{"compound": "ordered In0.5Al0.5N", "space_group": "P3m1, trigonal", "method": "HSE06@PBE", "calculated widest band gap in the vicinity of the Fermi level [eV]": 1.216, "calculated E_LUMO − E_HOMO [eV]": 1.216, "measured": "In0.5Al0.5N (alloy, wurtzite, P63mc): optical gap = 2.56 eV (film, sputtered on sapphire, degenerate n-type 10^20-10^21 cm-3, Burstein-Moss shifted)"}